DFT results

Calculations on BiSe$_2$ [No. 12] with HSE06 + spin-orbit coupling yield a undoped conductivity over relaxation time (300 K) of 0.00024 ×10¹⁸ per Ω m s, a undoped conductivity over relaxation time (600 K) of 0.064 ×10¹⁸ per Ω m s and a undoped conductivity over relaxation time (900 K) of 0.52 ×10¹⁸ per Ω m s.